DFT results

* trigonal InGaP2 (indium gallium phosphide) (space group P3m1, no. 156), +3% equibiaxial strain in (0001): GFN1-xTB (tight binding) energy relative to the unstrained cell 17.52 meV/atom, mean in-plane stress, positive in tension 3.716 GPa
* triclinic Y4N2STeSe (space group P-1, no. 2), P-1 ordering, 80% unlike pairs: HSE06 density 4.992 g/cm³, mean distance to the nearest neighbour 2.402 Å, lattice constant a 7.036 Å, lattice constant b 7.915 Å, lattice constant c 7.992 Å
* orthorhombic Ir-Pt compound Ir3Pt4 (space group Imm2, no. 44), at the lattice parameters of Ir3Co4: HSE06 density of states within about 0.2 eV of the Fermi level 0.815 states/eV per atom
* monoclinic Zr-Ta-Ag compound ZrTaAg8 (space group C2/m, no. 12): PET-MAD-S 1.6 (machine-learned potential) volume 17.7 Å³/atom
* rhombohedral Hf-Re-Fe compound Hf2Re3Fe (space group R-3m, no. 166): r2SCAN density of states within about 0.2 eV of the Fermi level 0.592 states/eV per atom, spin polarisation near the Fermi level 0.53 %, largest spin moment on one atom 2.601 μB
* LiMgAsO4 (space group I-4): HSEsol calculated smallest direct gap 6.348 eV, hole mass (harmonic mean over directions) 4.049 m_e
* monoclinic C6Cl4O2 (space group P21/c, no. 14), -0.75% equibiaxial strain in (001): r²SCAN+rVV10 (remark: doubtful) electron effective mass 3.44 m_e
* orthorhombic platinum ditelluride (space group Pnma, no. 62): r²SCAN+D3(BJ) density of states within about 0.4 eV of the Fermi level 0.377 states/eV per atom, energy relative to the octahedral (1T) structure 64.16 meV/atom
* cubic Sc2Ru6C (scandium ruthenium carbide) (space group Fm-3m, no. 225): PBEsol lowest optical phonon at the zone centre (negative if imaginary) 33.86 cm⁻¹, reflectance at 589 nm 59.57 %, refractive index at 589 nm 2.816, extinction coefficient at 589 nm 3.646, refractive index at 193 nm 1.549, extinction coefficient at 193 nm 2.051
* tetragonal Y-W compound Y2W (space group I4/mmm, no. 139), under an applied pressure of 4 GPa: AM05 (remark: doubtful: it relaxed to a cell whose proportions differ from the given one's by over 8%) density of states within about 0.2 eV of the Fermi level 1.397 states/eV per atom, mean Fermi velocity 3.397 10⁵ m/s
* Mg4ZnCdO6 (space group C2), +2% uniaxial strain along [010], other dimensions held: LDA+U calculated band gap 2.15 eV
* corundum-type Ta2Mg4O9 (space group P-3c1, no. 165), under an applied pressure of 6 GPa: r2SCAN (remark: doubtful) hole mass (harmonic mean over directions) 1.296 m_e
* tetragonal Hf-Zr-Ag compound HfZr2Ag (space group P4/mmm, no. 123), -1% equibiaxial strain in (110): PET-MAD-S 1.6 (machine-learned potential) volume 21.5 Å³/atom
* tetragonal Fe-Co-Pd-Ni compound Fe5CoPd2Ni2 (space group P4/mmm, no. 123), +2% equibiaxial strain in (001): PBEsol volume 11.9 Å³/atom
* monoclinic H2ZnF4 (space group C2/m, no. 12): r²SCAN+D3(BJ) volume 8.9 Å³/atom
* orthorhombic ZnGaF5 (zinc gallium fluoride) (space group Immm, no. 71), uniaxial strain ε = +1.5% along [100]: r2SCAN (remark: doubtful: two programs disagree under PBEsol) energy relative to the unstrained cell 1.594 meV/atom